DFT results

According to DFT-HSE06, rhombohedral Zn₃AuAg₂ (R3̄m) has a theoretical electronic band gap of 0.00 eV.

According to GLLB-SC, orthorhombic TiNa₂K₂Te₄ (C222) (-1% biaxial strain in the (100) plane) has a theoretical electronic band gap of 2.28 eV.

According to DFT-HSE06, Ta (Im-3m) (-1% uniaxial strain along [001]) has a theoretical electronic band gap of 0.00 eV. In experiments on unstrained Ta (Im-3m), the band gap is 0 eV (a metal, no gap).

According to HSE12s, monoclinic Y₃PSe₂ (C2/m) has a theoretical electronic band gap of 0.00 eV.

According to MS-B86bl, cubic SnRh (P2₁3) has a theoretical electronic band gap of 0.00 eV.

According to DFT-PBEsol, tetragonal SnZrO₄ (I4̄m2) has a theoretical electronic band gap of 3.26 eV.

According to TASK, SiGe (P63/mmc) has a theoretical electronic band gap of 0.00 eV. Experimentally, Si0.5Ge0.5 (alloy, amorphous) has an optical gap of 1.45 eV (film, hydrogenated a-Si,Ge:H, about 50 at.% Ge, glow discharge, Tauc plot).

According to DFT-PBEsol, monoclinic Al₃In₃P₅As (Cm) has a theoretical electronic band gap of 1.42 eV.

According to AM05, orthorhombic Ni₃FeB₂ (Fmm2) (remark: not the ground state) has a theoretical electronic band gap of 0.00 eV.

At the N12-SX level, Mg2ZnO3 (P3m1) (at 3 GPa) shows a theoretical electronic band gap of 3.96 eV.

According to evGW0@r2SCAN, MgHg3S4 (P-43m) has a theoretical electronic band gap of 1.18 eV.

According to DFT-HSE06, trigonal Cu₂La₆SiGeSe₁₄ (P3) (-3.6% uniaxial strain along [1-100]) has a theoretical electronic band gap of 2.29 eV.

According to DFT-PBEsol, Sc4Te5Se (C2) has a theoretical electronic band gap of 0.24 eV.

At the DFT-HSE06 level, rhombohedral GaIn₄P₃Sb₂ (R3m) (at 2 GPa) shows a theoretical electronic band gap of 0.00 eV.

At the HISS level, tetragonal MgBr₂ (I4̄2d) shows a theoretical electronic band gap of 6.08 eV. In the lab, MgBr2 (P-3m1) shows a band gap of 8.2 eV.

At the B3PW91 level, trigonal Na₂RbCs₃Sb₂ (P3m1) shows a theoretical electronic band gap of 1.33 eV.

According to BLYP, rhombohedral Ir₄P₄Te₃S (R3) (-1.5% biaxial strain in the (0001) plane) has a theoretical electronic band gap of 0.82 eV.

At the PBEsol+D3 level, tetragonal Al₅As₂Sb₃ (I4̄m2) shows a theoretical electronic band gap of 0.78 eV.

At the HISS level, trigonal ZnHgMg₂S₄ (P3m1) shows a theoretical electronic band gap of 2.61 eV.

At the GW (G₀W₀@r2SCAN) level, rhombohedral HgMgS₂ (R3̄m) (at 2 GPa) shows a theoretical electronic band gap of 2.88 eV.

At the DFT-PBEsol level, monoclinic Ni₂Pt₂V (C2/m) shows a theoretical electronic band gap of 0.00 eV.

At the r2SCAN+D3(BJ) level, GaAlSb2S6 (R3m) shows a theoretical electronic band gap of 0.69 eV.

According to M05-2X, RbNaAg2Se2 (P-3m1) has a theoretical electronic band gap of 3.50 eV.

At the r2SCAN+rVV10 level, triclinic NiO₂F₂ (P1̄) (on the lattice of PdO2F2) shows a theoretical electronic band gap of 0.86 eV.